Simulation summary

Compound & Symmetry & System & Theory & Remark & Substitution energy [eV] \\
\hline
L12 VRh$_{3}$ & - & W on the vanadium site ($\mathrm{W_{V}}$), 1-in-8 replacement & r2SCAN meta-GGA & - & 0.59 \\
Ti$_{4}$SnC$_{2}$Se & P$\bar{6}$m2, No. 187 & Hf on the Ti site ($\mathrm{Hf_{Ti}}$) (site 1 of 2), 1-in-16 replacement & SevenNet-l3i5 (machine-learned potential) & - & 0.01 \\
rock-salt TaC & Fm-3m & Cu substituting for Ta, 1 in 16 & PET-OMat-S (machine-learned potential) & - & 3.80 \\
Sc$_{4}$Zr & C2/m, No. 12 & Ti on the Sc site ($\mathrm{Ti_{Sc}}$), 1-in-24 replacement & r2SCAN+SOC & doubtful: it includes the strain energy of another functional's geometry & 0.30 \\
Pt$_{2}$PdAl & P4/mbm, No. 127 & Ga on the Al site ($\mathrm{Ga_{Al}}$), 1-in-8 replacement & MS-PBEl & doubtful: it includes the strain energy of another functional's geometry & 0.94 \\
L21 NbNi$_{2}$Ga & - & Hf on the Nb site ($\mathrm{Hf_{Nb}}$), 1-in-8 replacement & r2SCAN meta-GGA & - & -0.86 \\
Ta3WS7Se & Cm & I substituting for S (site 6 of 7), 1 in 21 & PET-OMAD-S (machine-learned potential) & doubtful: it includes the strain energy of another functional's geometry & 0.51 \\
TiV$_{2}$Si$_{6}$ & C222, No. 21 & Fe on the vanadium site ($\mathrm{Fe_{V}}$), 1-in-8 replacement & r2SCAN+rVV10 & doubtful: it includes the strain energy of another functional's geometry & 1.71 \\
MgCd$_{2}$HgTe$_{4}$ & Pm, No. 6 & Cu on the Mg site ($\mathrm{Cu_{Mg}}$), 1-in-4 replacement & DFT (PBEsol) & doubtful & 2.02 \\
PbSe2 & I4/mcm & substitutional Er on the Pb site, 1 in 8 & r2SCAN meta-GGA & - & -3.54 \\
AuCu$_{3}$ & P6$_{3}$/mmc, No. 194 & Ni on the Cu site ($\mathrm{Ni_{Cu}}$), 1-in-18 replacement & DFT (PBEsol) & doubtful & 0.09 \\
CaF2-type cobalt disilicide & - & Cr on the Si site ($\mathrm{Cr_{Si}}$), 1-in-16 replacement & SevenNet-l3i5 (machine-learned potential) & - & 1.41 \\
nickel orthovanadate & Cmce, No. 64 & Li on the vanadium site ($\mathrm{Li_{V}}$), 1-in-4 replacement & SOGGA & doubtful: it includes the strain energy of another functional's geometry & 5.03 \\
CaCu$_{2}$Zn$_{2}$ & I4/mmm, No. 139 & Ag on the Zn site ($\mathrm{Ag_{Zn}}$), 1-in-10 replacement & MS-B86bl & doubtful: it includes the strain energy of another functional's geometry & 0.20 \\
alpha-cobalt dicyanamide & - & Fe on the Co site ($\mathrm{Fe_{Co}}$), 1-in-4 replacement & DFT (PBEsol) & - & -0.52 \\
ScNi$_{4}$Cd & F$\bar{4}$3m, No. 216 & Fe on the Ni site ($\mathrm{Fe_{Ni}}$), 1-in-16 replacement & PET-OMat-S (machine-learned potential) & - & 0.48 \\
BeCd$_{3}$Te$_{4}$ & P$\bar{4}$3m, No. 215 & Zn on the Cd site ($\mathrm{Zn_{Cd}}$), 1-in-12 replacement & HSE06 hybrid DFT & doubtful: it includes the strain energy of another functional's geometry & -0.03 \\
Chevrel-phase Mo$_{3}$Se$_{4}$ & - & Ti on the Mo site ($\mathrm{Ti_{Mo}}$), 1-in-12 replacement & r2SCAN+rVV10 & - & -1.56 \\
RuPtNi$_{2}$Al$_{4}$ & P4/mmm, No. 123 & Au on the Ni site ($\mathrm{Au_{Ni}}$) (site 1 of 2), 1-in-8 replacement & SOGGA & - & 1.07 \\
Ni$_{5}$CuGe$_{2}$ & Pbam, No. 55 & Al on the Ge site ($\mathrm{Al_{Ge}}$), 1-in-8 replacement & SOGGA11 & doubtful: it includes the strain energy of another functional's geometry & -0.73 \\
Mg$_{2}$ZnO$_{3}$ & P$\bar{3}$m1, No. 164 & Bi on the Zn site ($\mathrm{Bi_{Zn}}$), 1-in-4 replacement & r2SCAN meta-GGA & - & 5.72 \\
In4Al3As2Sb5 & Cm & Pb substituting for In (site 3 of 4), 1 in 12 & r2SCAN+rVV10 & - & 1.19 \\
InSe & Pmmn & Sn substituting for In (6-fold site), 1 in 12 & HSE06 hybrid DFT & doubtful: it includes the strain energy of another functional's geometry & 0.30 \\
Ti$_{3}$C$_{2}$Si MAX phase & - & Na on the Si site ($\mathrm{Na_{Si}}$), 1-in-8 replacement & SG4 & doubtful: it includes the strain energy of another functional's geometry & 3.36 \\
Mg$_{3}$Cu$_{8}$In & P3m1, No. 156 & Ca on the Mg site ($\mathrm{Ca_{Mg}}$) (next to 12 Cu, 1 In and 3 Mg), 1-in-9 replacement & DFT (PBEsol) & - & 0.06 \\
Cs$_{2}$NbOCl$_{5}$ & I4mm, No. 107 & Se on the Cl site ($\mathrm{Se_{Cl}}$) (site 1 of 2), 1-in-20 replacement & HSE06 hybrid DFT & - & 2.99 \\
Ga$_{3}$Al$_{2}$As$_{3}$Sb$_{2}$ & Cm, No. 8 & Si on the As site ($\mathrm{Si_{As}}$) (next to 1 Al and 3 Ga), 1-in-9 replacement & PET-OMat-S (machine-learned potential) & - & 1.04 \\
niobium arsenide & I4$_{1}$md, No. 109 & Cd on the Nb site ($\mathrm{Cd_{Nb}}$), 1-in-18 replacement & SevenNet-0+D3(BJ) (machine-learned potential) & - & 2.51 \\
TaMo$_{2}$CrN$_{2}$ & P4mm, No. 99 & S on the N site ($\mathrm{S_{N}}$) (next to 4 Cr, 1 Mo and 1 Ta), 1-in-8 replacement & PET-OMat-S (machine-learned potential) & - & 1.20 \\
Mn$_{2}$CoGe & F$\bar{4}$3m, No. 216 & Mg on the Co site ($\mathrm{Mg_{Co}}$), 1-in-8 replacement & MACE-MPA-0 (machine-learned potential) & - & 1.39 \\
MoNi$_{2}$Si$_{2}$ & P4/mbm, No. 127 & Sb on the Si site ($\mathrm{Sb_{Si}}$), 1-in-12 replacement & DFT (PBEsol) & - & 2.57 \\
magnesium orthogermanate & Fd$\bar{3}$m, No. 227 & Be on the Mg site ($\mathrm{Be_{Mg}}$), 1-in-8 replacement & MACE-MPA-0 (machine-learned potential) & - & 1.34 \\